DFT results

When the α-PbO2 form of TiO2 co-doped on the Ti sublattice with 1 In and 1 Ta per 16 formula units (most favorable arrangement found, no external stress) is calculated with HSE06 on r2SCAN+rVV10 geometries (remark: the same calculation in r2SCAN+rVV10 missed its lab check; the rutile cell can't hold a distortion that may lower it; these methods wrongly put other TiO2 phases below rutile; the α-PbO2-type cell's phonons weren't tested), the energy relative to the rutile phase is -18.1 meV per formula unit.